Computed values

formula & space group & system & functional & remark & result & experiment \\
\hline
Ni₂MnIn & Fm-3m & (110) slab, 4.3 Å film & PW91 & - & magnetic moment 1.14 μB/atom & - \\
Si & - & - & HSE06 hybrid DFT & - & theoretical band gap Eg 1.19 eV & band gap = 1.1 eV (crystalline) \\
TiNbO₄ & Imm2 & - & MACE-MPA-0 (machine-learned potential) & - & ΔEf -2.86 eV/atom & - \\
β-Nb₂N & P-31m & - & revPBE & - & theoretical band gap Eg 0.00 eV & Nb2N (phase not stated): band gap = 0 eV (a metal, no gap) \\
ScNbP₂Br₂ & Pm & sheet, 1 layer & PBE+D3(BJ) & - & theoretical direct gap Eg,dir 1.189 eV & - \\
FeOCl & Pmmn & sheet, 2 layers & r2SCAN meta-GGA & not the ground state & ionization potential 6.95 eV & - \\
ZrCo₆Si₂Ge₄ & P-6m2 & - & PET-OMat-S (machine-learned potential) & - & speed of sound (shear waves, polycrystal) 3.611 km s⁻¹; Debye temperature (elastic) 510.1 K & - \\
Pd₃Ni₄Ge₄Si & Fmm2 & point defect Zn_Pd (site 1 of 2), 1 in 6 & MACE-MPA-0 (machine-learned potential) & - & substitutional energy 0.74 eV & - \\
WAsI & Pm & Nb substituting for W (next to 1 As, 5 I and 2 W), 12.5% Nb & rev-vdW-DF2 & - & density of electronic states g(E) within roughly 0.4 eV on either side of the Fermi level 0.500 states/eV per atom & - \\
Al6P5As & Pmm2 & neutral H interstitial, 24-atom cell, from the pure elements & PBE+D3 & doubtful: it includes the strain energy of another functional's geometry & formation energy E_f 1.87 eV & - \\
LaYSc₂O₆ & R3 & point defect Vac_Sc× (site 1 of 2), 30-atom cell, from the pure elements & MACE-MPA-0 (machine-learned potential) & - & formation energy E_f 9.91 eV & - \\
B1 ZrN & - & point defect Vac_N×, 32-atom cell, N-rich & r2SCAN meta-GGA & doubtful & formation energy E_f 3.65 eV & - \\